amorphous mixed oxide of indium, gallium and zinc in the atomic proportions 5:1:6, Zn atom (bonded to 4 O; 2.24 Å from the defect) at an O vacancy (charge +2; the missing O was bonded to 1 In and 3 Zn; nearest metals Zn at 2.2 Å, In at 2.3 Å, Zn at 2.3 Å, Zn at 2.9 Å and Zn at 3.7 Å) by LAK on r2SCAN geometries (remark: such values missed their lab check; a learned potential made the glass; includes a lasting rearrangement of the glass) -> ⁶⁷Zn NQCC (C_Q) -8.0 MHz
wurtzite gallium(III) nitride, zinc substitutional on gallium complexed with an oxygen substitutional on nitrogen, minimum-energy configuration at every charge state by hybrid DFT (HSE06) (remark: not checked against measurements) -> change in defect formation energy at -1.5% volumetric strain under hydrostatic deformation, charge state 0 31 meV, change in defect formation energy at +1.5% volumetric strain under hydrostatic deformation, charge state 0 -33 meV, strain-induced shift in formation energy under -2% in-plane biaxial strain on (001), charge state q = 0 58 meV, strain-induced shift in formation energy under +2% in-plane biaxial strain on (001), charge state q = 0 -91 meV, strain-induced shift in formation energy for the lowest-energy defect orientation, uniaxial stress along [100], -1% strain, q = 0 9 meV, strain-induced shift in formation energy for the lowest-energy defect orientation, uniaxial stress along [100], +1% strain, q = 0 -16 meV
gaseous ZnMe(OtBu), name: (tert-butoxo)(methyl)zinc by G0W0@ωB97X-D3(BJ)//ωB97X-D3(BJ) (remark: not checked against measurements) -> binding energy of the occupied level numbered 2 from the HOMO, degenerate sets counted once 9.7 eV, binding energy of the occupied level numbered 3 from the HOMO, degenerate sets counted once 11.0 eV, binding energy of the occupied level numbered 4 from the HOMO, degenerate sets counted once 12.2 eV, binding energy of the occupied level numbered 5 from the HOMO, degenerate sets counted once 12.8 eV, binding energy of the occupied level numbered 6 from the HOMO, degenerate sets counted once 13.0 eV, binding energy of the occupied level numbered 7 from the HOMO, degenerate sets counted once 13.8 eV
the reaction CH3OH* → CH3O* + H* on Mo(321) precovered with 7.2 Cl per nm², 1.11 nm² cell by optB88-vdW//rev-vdW-DF2 (remark: the same calculation in rev-vdW-DF2 missed its lab check on clean surfaces' barriers; any barrier to entering the layer is left out) -> ETS relative to the gas-phase reactant -0.70 eV
amorphous In-Ga-Zn oxide (In:Ga:Zn = 3:1:2), Zn atom (neighbours O at 2.00, 2.03, 2.07, 2.08 and 2.08 Å; nearest metal Zn at 2.95 Å; 2.66 Å from the defect) at interstitial H (charge +1; as a hydroxyl; nearest metals Zn at 2.4 Å, Zn at 2.5 Å, Zn at 2.7 Å, Zn at 2.8 Å and Ga at 3.1 Å) by DFT (r2SCAN) (remark: such values missed their lab check; a learned potential made the glass) -> ⁶⁷Zn NQCC (C_Q) -16.8 MHz, EFG tensor asymmetry 0.68
interstitial O2 molecule in amorphous In-Ga-Zn oxide (In:Ga:Zn = 2:1:3), at a site beside a void where it rests at charge 0 as a triplet O2 molecule, O–Zn bonds of 2.28 Å and 2.19 Å, Fermi level at the conduction band minimum, against O2 gas by HSE06 (relaxed in HSE06) (remark: a learned potential made the glass; not checked against measurements, and a related check on crystals missed; without dispersion; one site in one model) -> E_form, charge state -1 0.38 eV, E_form, charge state -2 -0.14 eV
gaseous SiF3NHN(CH3)2 by ωB97X-D3(BJ) -> μ_tot 3.74 D
β-gallium(III) oxide [C2/m, monoclinic], missing oxygen atom complexed with a lithium substitutional on gallium, charge +1, spin 1/2, on the Ga site with 4 O at a mean 1.84 Å and the O site with 3 Ga at a mean 1.91 Å, about C1 symmetry, nucleus: Ga with 4 O at 1.83 to 1.89 Å, 1.89 Å from the atom with the most spin by hybrid DFT (HSE06) (remark: the isotropic part lacks core polarization) -> ⁶⁹Ga principal hyperfine coupling constant (smallest in magnitude) -73.4 MHz, ⁶⁹Ga A-tensor eigenvalue of intermediate magnitude -76.2 MHz, largest-magnitude principal value of the ⁶⁹Ga hyperfine tensor -78.7 MHz
trinickel silicide (Ni3Si) [Pm-3m, cubic], decohesion between adjacent (100) planes, L1₂ structure, cleaved between planes 1.73 Å apart, mixed Ni–Si termination on one face and pure Ni on the other by DFT (r2SCAN) -> broken-bond density 66.7 per nm², longitudinal stiffness coefficient C_nnnn along the plane normal n 360 GPa
freestanding ZrO2 membrane with (011) faces and 8 cation layers, derived from the polar oIII polymorph (Pca2_1), unpassivated film, in-plane lattice biaxially strained by -1.5%, c is the polar axis by r2SCAN+rVV10 (remark: this method missed its lab check; it may have no barrier to the lower form; only metastable) -> cation layer 7–8 spacing change vs. bulk (layer 1 at the positive polar face) -15.0 %
uncovered MgO(100) substrate, one impact of a neutral 50 eV Ar atom, incident along the normal, aimed at a point 0.1 Å from the middle of the widest gap between the top atoms, on a line that passes 1.40 Å from O at the top and 1.45 Å from Mg at the top, slab at 0 K, depths below the host's highest atom, negative above it by r2SCAN molecular dynamics (remark: the total energy wasn't well conserved; one trajectory, not a mean) -> kinetic energy (KE) of the substrate atoms at a simulation time of 22.9 fs 7.27 eV, kinetic energy (KE) of the substrate atoms at a simulation time of 30 fs 21.73 eV, kinetic energy (KE) of the substrate atoms at a simulation time of 109.2 fs 15.54 eV, kinetic energy (KE) of the substrate atoms at a simulation time of 213.6 fs 11.25 eV, kinetic energy (KE) of the substrate atoms at a simulation time of 360.5 fs 12.72 eV, kinetic energy (KE) of the substrate atoms at a simulation time of 486.5 fs 10.13 eV
second transition state in the aqueous oxidation of the Si-Si bond of Si(OSiH3)(SiH3)(OH)-SiH3 (a cluster model of silicon with oxygen) by peracetic acid, 3 further explicit waters, etchant at 1 mol/L, multistep oxidation; at this point: Si-O forms, Si-Si breaks and O-O breaks by ωB97M-V/SMD//B3LYP-D4 -> Wiberg bond index of the Si–Si bond to the leaving group 0.73, charge of the central Si in Knizia's intrinsic atomic orbital scheme 1.19 e, intrinsic atomic orbital (IAO) charge of the departing silicon 0.32 e
cyclic adsorbate C(CH3)(SiH3)CHCHCHCH on the Si termination of HfSi(210) (lattice constants a > c > b) by detailed balance with unit sticking on r2SCAN+rVV10//rev-vdW-DF2 (remark: the same calculation in rev-vdW-DF2 missed its lab check on binding energies) -> log10 of the rate constant for desorption in s⁻¹ at 200 °C -3.7, log10 of the rate constant for desorption in s⁻¹ at 300 °C 0.2, log10 of the rate constant for desorption in s⁻¹ at 400 °C 2.9
the reaction TiCpCl3* + SiCl3* → TiCpCl2* + SiCl4* on Si/Ti-terminated Ti5Si3(0001) by harmonic transition-state theory on r2SCAN+rVV10//rev-vdW-DF2 (remark: the same calculation in rev-vdW-DF2 missed its lab check on barriers; run without spin, with rev-vdW-DF2's change with spin added; the program warned about an electronic state; close to its periodic image, so may depend on the cell's size; only an estimate, as no saddle converged) -> log10 of the site-normalized forward rate constant in s⁻¹ at unit coverages, 200 °C -8.1, log10 of the site-normalized forward rate constant in s⁻¹ at unit coverages, 300 °C -4.3, log10 of the site-normalized forward rate constant in s⁻¹ at unit coverages, 400 °C -1.6
elementary step Al(CH3)2ClF* → Al(CH3)2F* + Cl* at the Al/Ru-terminated (110) surface of RuAl by r2SCAN+rVV10//rev-vdW-DF2 (remark: this method puts whole depositions too far uphill; an adsorbate has partly split; the slab's lower magnetic state isn't used) -> ΔrE for separately adsorbed species -0.44 eV
amorphous InGaZnO4 with 6.9 OH/nm², band of the umbrella of SiH3 bonded to O (mixed with the antisymmetric deformation of SiH3 bonded to O; one mode per cell) at the reacting site before the step O-SiH3* + H2O → O-SiH2(OH)* + H2 (earlier: SiH3(NiPr2) binds at O-H and loses NiPr2 as HNiPr2), 1.2 nm² surface cell by r2SCAN+rVV10 (remark: such values missed their lab check in r2SCAN+rVV10; one small patch, and a learned potential made the glass) -> ν̃_harm 978 cm⁻¹, vibrational wavenumber in the harmonic approximation with hydrogen exchanged for deuterium 710 cm⁻¹
the reaction SiHCl3* → SiHCl2* + Cl* on Co/Si-terminated CoSi(100) precovered with 1.3 iPr-amd per nm², 1.56 nm² cell, iPr-amd: N,N'-diisopropylacetamidinate by harmonic transition-state theory on rev-vdW-DF2 (remark: this method missed its lab check on clean surfaces' barriers; the saddle is mainly another motion than the bond's breaking) -> base-10 logarithm of the forward reaction rate constant in s⁻¹ at 200 °C 11.7, base-10 logarithm of the forward reaction rate constant in s⁻¹ at 300 °C 11.9, base-10 logarithm of the forward reaction rate constant in s⁻¹ at 400 °C 12.0, log10 of the reverse rate constant in s⁻¹ at 300 °C, per site at unit coverages -3.1
α-cristobalite SiO2(101) surface with 4.9 single silanol groups per nm², band of the bend of OH bonded to Ru and Si (one mode per cell) at the reacting site after the step O-Ru(C5H5)* + H2O → O-Ru(OH)* + CpH (earlier: RuCp2 binds at O-H and loses Cp as CpH), 1.6 nm² surface cell by r2SCAN+rVV10 (remark: the product may have lower forms) -> weight of the assigned motion in the band 46 %
amorphous mixed oxide of indium, gallium and zinc in the atomic proportions 1:3:6, Ga atom (with a share of the trapped electrons; neighbours O at 1.86, 1.87 and 1.94 Å; nearest metal Ga at 2.47 Å; 3.95 Å from the defect) at interstitial H (charge -1; as a hydroxyl; nearest metals Zn at 2.4 Å, In at 2.6 Å, Ga at 2.6 Å, Ga at 2.6 Å and Zn at 2.7 Å) by HSE06 ΔSCF on r2SCAN geometries (remark: not checked against measurements; a learned potential made the glass; metals trap two of the electrons, and in HSE06 such forms are almost never as stable as charge +1; without the cell's charged background, about 0.2 eV higher per unit of positive charge) -> XPS chemical shift ΔEb of the Ga 2p level relative to its mean in the defect-free film -0.98 eV
interstitial Zn impurity in a-Si:H with hydrogen concentration of 10 at.%, charge state 0, ground-state site in each structural model, averaged over models by DFT (r2SCAN) (remark: a learned potential made the glass) -> total magnetic moment 0.0 Bohr magnetons
amorphous In-Ga-Zn oxide (In:Ga:Zn = 1:3:2), Ga atom (neighbours O at 1.78, 1.82, 1.87 and 1.95 Å; nearest metal Ga at 2.75 Å; 2.37 Å from the defect) at an O vacancy (charge +2; the missing O was bonded to 1 In and 2 Ga; nearest metals Ga at 2.4 Å, In at 2.5 Å, Ga at 2.5 Å, Zn at 2.9 Å and Zn at 3.3 Å) by DFT (r2SCAN) (remark: such values missed their lab check; a learned potential made the glass) -> ⁷¹Ga C_Q 29.2 MHz, EFG tensor asymmetry 0.81
TaCl5* → TaCl4* + Cl* over Si-terminated TaSi2(10-12) in the presence of 6.5 CH3 per nm², supercell area of 1.53 nm² by harmonic transition-state theory on optB88-vdW//rev-vdW-DF2 (remark: the same calculation in rev-vdW-DF2 missed its lab check on clean surfaces' barriers; the surface itself rearranges; the layer rearranges into a higher form than its reference, and a lower one may exist; getting through the layer probably has a higher barrier; no saddle, and the path may rise further; may be too fast, as any rise to the separated fragments isn't counted) -> base-10 logarithm of the forward reaction rate constant in s⁻¹ at 200 °C 0.6, base-10 logarithm of the forward reaction rate constant in s⁻¹ at 300 °C 2.2, base-10 logarithm of the forward reaction rate constant in s⁻¹ at 400 °C 3.4, log10 of the unblocked reaction probability per gas-surface encounter at 300 °C (no blocking by the layer) -7.5
hydroxylated α-Al2O3(0001), with 15.3 bridging OH per nm², C atom (in a molecule with no bond to the surface; bonded to 3 H and O) of intact adsorbed SiMe3(OMe), coverage 0.73 per nm² by PBEsol ΔSCF on r2SCAN+rVV10 geometries (remark: not checked against measurements) -> C 1s BE shift, ref. C bonded to 3 H and O in gaseous SiMe3(OMe) -1.00 eV
Pd_1 on Ir(100) by r2SCAN+rVV10 (remark: this method missed its lab check on metal adatoms) -> atomic adsorption energy with respect to the isolated atom (negative means binding) -4.769 eV
As on Ga's site with added H near the interface of Al2O3 on As-terminated In0.5Ga0.5As(001), 5.5 Å deep in In0.5Ga0.5As, interface 1, top As-terminated In0.5Ga0.5As(001)/Al2O3 interface by hybrid DFT (HSE06) (remark: one site in one model; the passivant doesn't stay bonded at the defect; not checked against measurements) -> H binding energy at fixed charge state q = +1 (free-atom reference, positive = bound) 2.05 eV, binding energy with respect to free atomic hydrogen (positive if favorable) for a Fermi level at the In0.5Ga0.5As valence band edge 1.98 eV, H removal energy referenced to the free atom at EF = (Ec + Ev)/2 of In0.5Ga0.5As (positive if bound) 2.02 eV, H binding energy relative to the gas-phase atom (positive when bound, electron chemical potential at the In0.5Ga0.5As CBM) 1.76 eV
a 3-atom In cluster on TiN(111), with a full layer of F in the places of the next N, lowest heaped or upright form by r2SCAN+rVV10 (remark: an idealized termination) -> shortest In-In distance in the cluster 2.92 Å, d_min to surface F 2.95 Å, overall charge state of the cluster from Bader charge analysis 0.35 e, net Hirshfeld spin moment of the cluster 2.6 Bohr magnetons, adhesion energy of the cluster to the support, without cluster relaxation energy (positive = attractive) 0.45 eV
SiClN(CH3)2* dissociation to N(CH3)2* and SiCl* on the mixed Ni/Si termination of NiSi(010) (b < a < c setting) by harmonic transition-state theory on optB88-vdW//rev-vdW-DF2 (remark: the same calculation in rev-vdW-DF2 missed its lab check on barriers) -> base-10 logarithm of the forward reaction rate constant in s⁻¹ at 200 °C 10.3, base-10 logarithm of the forward reaction rate constant in s⁻¹ at 300 °C 10.9, base-10 logarithm of the forward reaction rate constant in s⁻¹ at 400 °C 11.2, log10 of the reverse rate constant in s⁻¹ at 300 °C, per site at unit coverages 11.6
4H-silicon carbide [P63mc, hexagonal], gold substitutional on silicon, 4H polytype, charge -1, spin 1, on the hexagonal site of Si, about Cs symmetry, nucleus: C with 4 Si at 1.87 to 1.89 Å, 4.78 Å from the atom with the most spin, mean of 2 alike by r2SCAN on HSE06 geometries (remark: the ground state is unsure) -> Voronoi atomic spin population ρ 0.033 electrons
(0001) surface of β-Si3N4 covered by 6.0 NH2 and 6.0 NH per nm², reaction Ni(CO)4 → Ni(CO)3* + CO (neutral ligand's displacement), 1.50 nm² supercell by transition-state theory on rev-vdW-DF2//r2SCAN+rVV10 (remark: not checked against measurements) -> log10 of the surface reaction rate constant in s⁻¹, starting from the adsorbed state, at 300 °C 4.8, log10 of the surface reaction rate constant in s⁻¹, starting from the adsorbed state, at 400 °C 6.2
amorphous In-Ga-Zn oxide (In:Ga:Zn = 4:1:1), O atom (bonded to 2 In and 2 Ga; 3.50 Å from the defect) at interstitial H (charge -1; as a hydroxyl; nearest metals In at 2.5 Å, In at 2.5 Å, Zn at 2.5 Å, In at 2.8 Å and In at 3.0 Å) by DFT (r2SCAN) (remark: such values missed their lab check; a learned potential made the glass; metals trap two of the electrons, and in HSE06 such forms are almost never as stable as charge +1; includes a lasting rearrangement of the glass) -> ¹⁷O quadrupole coupling constant (C_Q) -3.13 MHz, EFG tensor asymmetry 0.65
N on O's site with added F near the interface of amorphous HfO2 on amorphous In2O3, 5.5 Å into the amorphous In2O3 from interface 1 by hybrid DFT (HSE06) (remark: one site in one model; the glass itself may hold the carrier; includes a wider rearrangement of the stack; an unsure charge correction; its depth differs with its charge; this method missed its lab check) -> thermodynamic charge-state transition energy (+6/+4) measured from the valence band top of amorphous In2O3 1.84 eV
wurtzite cadmium sulphide, rhodium substitutional on cadmium by hybrid DFT (HSE06) -> lowest stable charge state q 0.00 e